According to r2SCAN meta-GGA, BiLi3S3 [R-3] has a shortest Li–S bond length of 2.45 Å and a shortest Bi–S bond length of 2.74 Å.